First-principles data

(001)-oriented monoclinic AlCu surface [C2/m, No. 12], outer planes as cut: Al/Al/Cu2/AlCu at depths of 0.0/0.2/1.5/2.8 Å, axes: 12.1 × 4.1 × 6.9 Å | RPBE//rev-vdW-DF2 (remark: not checked against measurements) | workfunction 4.0 eV
(213)-oriented tetragonal molybdenum disilicide surface [I4/mmm, No. 139], axes: 3.2 × 3.2 × 7.9 Å | r²SCAN+rVV10//rev-vdW-DF2 (remark: not checked against measurements) | workfunction 4.3 eV; vs observed: MoSi2 (I4/mmm): work function 4.73 eV
cubic tungsten [Im-3m, No. 229], crystal surface cut parallel to the (9 9 -2) plane, unreconstructed (110) vicinal | LDA on rescaled PBEsol geometries (remark: not checked against measurements) | workfunction 4.9 eV
cubic molybdenum [Im-3m, No. 229], crystal surface cut parallel to the (7 7 -2) plane, unreconstructed (110) vicinal | LDA on rescaled PBEsol geometries (remark: not checked against measurements) | workfunction 4.6 eV
cubic copper [Fm-3m, No. 225], (111) cleavage with S replacing Cu atoms at the fracture plane, S at the cleaved surface after relaxation, S areal density 4.52 nm⁻², i.e. 1 per 4 in-plane primitive cells, uncharged cell, interlayer spacing 2.06 Å at the cut | r2SCAN | workfunction (of the face with S) 4.7 eV
(111)-oriented orthorhombic Rh2Si surface [Pnma, No. 62], outer planes as cut: Si/Rh/Rh/Si at depths of 0.0/0.1/0.3/0.4 Å, axes: 5.5 × 3.9 × 7.4 Å | optB88-vdW//rev-vdW-DF2 (remark: not checked against measurements) | workfunction 4.9 eV
HfSi [Pnma], (201) surface, outer planes as cut: HfSi/Si/Si/HfSi at depths of 0.0/0.6/0.9/1.6 Å, axes: 6.9 × 3.8 × 5.2 Å | RPBE//rev-vdW-DF2 (remark: not checked against measurements) | workfunction 3.9 eV
(101)-oriented tetragonal pentamolybdenum trisilicide surface [I4/mcm, No. 140], outer planes as cut: Si/Mo/MoSi/Mo at depths of 0.0/0.3/0.4/0.5 Å, axes: 9.7 × 9.7 × 4.9 Å | r²SCAN+rVV10//rev-vdW-DF2 (remark: not checked against measurements) | workfunction 4.5 eV
(101)-oriented tetragonal zirconium trialuminide surface [I4/mmm, No. 139], outer planes as cut: Al/Al/Al/Al at depths of 0.0/0.5/1.0/1.5 Å, number 2 by rising energy of 2 such terminations, which differ deeper down, axes: 4.0 × 4.0 × 17.3 Å | RPBE//rev-vdW-DF2 (remark: not checked against measurements) | workfunction 4.0 eV; vs observed: ZrAl3 (phase not stated): work function 3.31 eV (1400 K, approximate)
cubic niobium [Im-3m, No. 229], crystal surface cut parallel to the (6 5 -1) plane, unreconstructed (110) vicinal | RPBE on rescaled PBEsol geometries (remark: not checked against measurements) | workfunction 4.1 eV
one layer of pseudomorphic Mo on Ru(0001) | r²SCAN+rVV10 (remark: the added element's arrangement is assumed) | workfunction 5.2 eV
(021)-oriented orthorhombic scandium monosilicide surface [Cmcm, No. 63], outer planes as cut: Sc/Sc/Si/Si at depths of 0.0/0.2/1.3/1.8 Å, axes: 4.0 × 9.9 × 3.7 Å | RPBE//rev-vdW-DF2 (remark: not checked against measurements) | workfunction 3.1 eV
(110)-oriented nickel disilicide surface, fluorite structure, unreconstructed, terrace ending in a whole Si-Ni-Si layer, vicinal to (111), third lowest-energy edge termination in PBEsol at midway chemical potentials, whose least coordinated atom is Si with 3 neighbours, with 1 more Si atom per period than the crystal and its terraces would have | LDA on rescaled PBEsol geometries (remark: not checked against measurements) | workfunction 5.0 eV
(101)-oriented orthorhombic titanium monosilicide surface [Pnma, No. 62], outer planes as cut: TiSi/Ti/Ti/TiSi at depths of 0.0/1.0/1.4/2.4 Å, axes: 6.5 × 3.6 × 5.0 Å | optB88-vdW//rev-vdW-DF2 (remark: not checked against measurements) | workfunction 4.4 eV
(112)-oriented cobalt disilicide surface, fluorite structure, unreconstructed, stoichiometric, vicinal to (111), terraces terminated by a complete Si-Co-Si trilayer, second most stable edge termination in PBEsol at mid-range chemical potentials, lowest-coordinated atom 5-fold Si | LDA on rescaled PBEsol geometries (remark: not checked against measurements) | workfunction 5.1 eV
RuAl [Pm-3m], (320) surface, unreconstructed, vicinal to (110), second lowest-energy edge termination in PBEsol at midway chemical potentials, whose least coordinated atom is Ru with 8 neighbours, with 0.5 fewer Al atoms per period than the crystal and its terraces would have | r²SCAN+rVV10 on rescaled PBEsol geometries (remark: not checked against measurements; run without spin, though a magnetic state lies lower) | workfunction 4.6 eV
CuAl2 [I4/mcm], (001) surface, outer planes as cut: Al4/Cu2/Al4/Cu2 at depths of 0.0/1.2/2.4/3.7 Å, axes: 6.0 × 6.0 × 4.9 Å | r²SCAN+rVV10//rev-vdW-DF2 (remark: not checked against measurements) | workfunction 4.0 eV
(0001)-oriented trigonal Al3Ni2 surface [P-3m1, No. 164], outer planes as cut: Al/Ni/Al/Ni at depths of 0.0/1.0/1.7/2.4 Å, axes: 4.0 × 4.0 × 4.9 Å | r²SCAN+rVV10//rev-vdW-DF2 (remark: not checked against measurements) | workfunction 4.4 eV
(011)-oriented orthorhombic zirconium disilicide surface [Cmcm, No. 63], outer planes as cut: Si2/Zr/Si/Si at depths of 0.0/0.5/0.7/1.1 Å, axes: 3.7 × 14.8 × 3.7 Å | rev-vdW-DF2 (remark: not checked against measurements; the surface reconstructs far from this termination) | workfunction 4.6 eV; vs observed: ZrSi2 (Cmcm): work function 3.95 eV
(001)-oriented orthorhombic nickel monosilicide surface [Pnma, No. 62], outer planes as cut: Ni/Si/Si/Ni at depths of 0.0/0.6/1.5/2.1 Å, axes: 5.2 × 3.4 × 5.6 Å | r²SCAN+rVV10//rev-vdW-DF2 (remark: not checked against measurements) | workfunction 4.4 eV; vs observed: NiSi (Pnma): work function 4.82 eV
(110) surface of Ta | r²SCAN+rVV10 | workfunction 5.0 eV
clean Ir(111) | r²SCAN on r²SCAN+rVV10 geometries | workfunction 5.6 eV
(011)-oriented orthorhombic platinum silicide surface [Pnma, No. 62], outer planes as cut: Si2/Pt2/Pt2/Si2 at depths of 0.0/0.9/1.2/2.1 Å, axes: 5.7 × 3.6 × 6.0 Å | rev-vdW-DF2 (remark: not checked against measurements) | workfunction 5.1 eV; vs observed: PtSi (Pnma): work function 5.4 eV (approximate mid-value of reported values)